Computed values

Q: What does HISS give for tetragonal Ba5Mg [P4/mmm, No. 123]?
A: The density of states within about 0.2 eV of the Fermi energy is 1.268 states/eV per atom.

Q: What does DFT-r2SCAN give for the (10-10) surface of MgCuP [P-62m] (10.9 Å film)?
A: The density of states within about 0.2 eV of the Fermi energy is 0.082 states/eV per atom.